Simulation summary

With r²SCAN+rVV10, we obtain for BCl₃ on the α-quartz SiO₂(10-10) surface with a vicinal silanol density of 7.6 per nm² (non-dissociative adsorption, θ = 0.76 nm⁻²) a shortest bond from adsorbate B to surface O of 1.54 Å, a shortest hydrogen bond (O-H···Cl, from the surface's H to the acceptor) of 2.20 Å and a largest change in B-Cl bond length on adsorption of 0.113 Å.